Computed values

Ba2GeSe4 (P21/m) by r2SCAN+rVV10 → low-frequency dielectric constant 15.4
2H-LiTaSe2 (P63/mmc) by r²SCAN → low-frequency dielectric constant 15.2
cubic As1 Ni1 Sc1 (F-43m) by r2SCAN+rVV10 → low-frequency dielectric constant 19.4
rhombohedral Al3 Co1 O6 (R3) by r²SCAN → low-frequency dielectric constant 9.7
orthorhombic Rb2 Te3 (Pnma) by r²SCAN → low-frequency dielectric constant 11.1
trigonal Li1 Lu2 N1 O2 (P-3m1) by r²SCAN → low-frequency dielectric constant 43.4
Zn2Si2O3(BO3)2 (P-4) by r2SCAN+rVV10 → low-frequency dielectric constant 4.6
orthorhombic Hg1 Rb2 Te2 (Cmc21) by r2SCAN+rVV10 → low-frequency dielectric constant 13.1
α-quartz-type beryllium fluoride by r2SCAN+rVV10 → low-frequency dielectric constant 3.5
K2AuSb (Cmcm) by r2SCAN+rVV10 → low-frequency dielectric constant 11.7
triclinic Mo1 O12 Ti3 Y2 (P-1) by r²SCAN → low-frequency dielectric constant 22.5
monoclinic K1 N1 O1 (P21/c) by r²SCAN → low-frequency dielectric constant 6.0
monoclinic Bi2 Cl4 Hg1 Se2 (C2/m) by r²SCAN → low-frequency dielectric constant 26.6
monoclinic B3 Na3 O9 Sm2 (Cm) by r²SCAN → low-frequency dielectric constant 17.0
Sr2NF (R-3m) by r2SCAN+rVV10 → low-frequency dielectric constant 19.2
tetragonal I1 N3 Rb2 (P4/mbm) by r2SCAN+rVV10 → low-frequency dielectric constant 5.5
CsPbF3 (R3c) by r²SCAN → low-frequency dielectric constant 13.7
hexagonal lithium zinc phosphide (P63mc) by r2SCAN+rVV10 → low-frequency dielectric constant 18.2 [lab value: LiZnP (zincblende, F-43m): static permittivity = 9.6]
orthorhombic F1 Hg1 O2 Sc1 (Pmmm) by HSE → low-frequency dielectric constant 7.9
Ra4PtSe3 (P4/mmm) by r2SCAN+rVV10 → low-frequency dielectric constant 14.2
NaMgBN2 (I-4m2) by r²SCAN → low-frequency dielectric constant 12.4
orthorhombic B1 Mg1 O4 Sb1 (Pnma) by HSE → low-frequency dielectric constant 7.5
rhombohedral Br2 Li4 Se1 (R3m) by r2SCAN+D4 → low-frequency dielectric constant 7.4
orthorhombic Ag1 Br2 Na1 (Pmmn) by r²SCAN → low-frequency dielectric constant 6.8